{"compound": "Bi2O8SSb4", "space_group": "P-1, #2", "method": "r2SCAN meta-GGA", "remark": "doubtful: the cell and its end members may not have kept one structure", "alloy formation enthalpy from the R-3 parent compounds Bi6O8S and Sb6O8S [meV/atom]": -12.99}
{"compound": "BiO8SSb5", "space_group": "P1, #1", "method": "HSE06 hybrid DFT", "remark": "doubtful: it includes the strain energy of another functional's geometry", "alloy formation enthalpy from the R-3 parent compounds Bi6O8S and Sb6O8S [meV/atom]": -10.64}